Computed values

Calculations on LiCa$_{2}$ICl$_{3}$F [P-1, no. 2] with r2SCAN+rVV10 yield a density of 2.45 g/cm³, an energy above competing phases of 103 meV/atom and a cohesive energy of 4.19 eV/atom.

With DFT (r2SCAN), we obtain for NaPaO$_{3}$ [R-3, no. 148] a shear modulus of 22 GPa and a Young's modulus of 60 GPa.

Calculations on the (110) Na$_{3}$Al$_{2}$V$_{3}$O$_{12}$ surface [Ia-3d, no. 230] with DFT (r2SCAN) yield a surface energy of 0.95 J/m2.

Calculations on Na2Ti2CO2 [R-3m] with a learned potential, on a structure that the potential relaxed and DFT didn't yield a volume by a learned potential, on a structure that it relaxed and DFT didn't of 12.65 Å³ per atom, a formation energy by a learned potential, on a structure that it relaxed and DFT didn't of -1.785 eV per atom and an energy above rivals by a learned potential, on a structure that it relaxed and DFT didn't of 62 meV per atom.

Calculations on Ca3MgTe4 [I4/mmm] with DFT (r2SCAN) yield a calculated least direct gap of 2.12 eV.

Calculations on Zr7O2N6 [P63/mmc] with DFT (r2SCAN) yield an energy of formation of -2.25 eV/atom.

Calculations on RbMgF$_{3}$ [Cmcm, no. 63] with r2SCAN+rVV10 yield a shear modulus of 26 GPa and a Young's modulus of 69 GPa.

With DFT (r2SCAN), we obtain for Hf3PbB5 [P-6m2] a volume of 12.6 Å³/atom.

Calculations on L12 Pt$_{3}$Sn [Pm-3m, no. 221] with DFT (PBEsol) yield a density of 18.18 g/cm³ and a states at Fermi level of 0.32 per eV per atom.

With r2SCAN+rVV10, we obtain for Na$_{2}$PdPtIn [Cc, no. 9] an energy of formation of -0.27 eV/atom.

With DFT (r2SCAN), we obtain for the (111) TaPd$_{12}$ surface [Im-3, no. 204] a surface energy of 1.44 J/m2.

With hybrid DFT (HSE06), we obtain for CaAl$_{2}$ON$_{2}$ [Cmc2$_{1}$, no. 36] an energy of formation of -1.89 eV/atom.

With hybrid DFT (HSE06), we obtain for FrMgSb [Pnma] a calculated band gap of 1.49 eV.

With hybrid DFT (HSE06), we obtain for Be19SiS19 [P3] a calculated band gap of 1.17 eV.

With hybrid DFT (HSE06), we obtain for MgBe$_{3}$TeSe$_{3}$ [Pmn2$_{1}$, no. 31] (carriers: holes) a hole mass in HSE06, in the lightest direction of 0.41 mₑ, a hole mass in HSE06, in the heaviest direction of 1.21 mₑ, an assured density-of-states mass of the holes in HSE06 of 0.58 mₑ, a complexity factor of the holes in HSE06 of 0.9, an assured complexity factor of the holes in HSE06 of 0.9 and a least vertical distance from the holes' band to the next, near its edge, in HSE06 of 0.11 eV.

With r2SCAN+rVV10, we obtain for CdInO(OH)$_{2}$F [Cm, no. 8] a volume of 11.6 Å³/atom.